Compound; Symmetry; System; Method; Energy of cleavage [J m-2]
HgNO3I; Pnma, no. 62; two-dimensional crystal, 2-layer slab; MACE-MPA-0+D3(BJ) (machine-learned potential); 0.3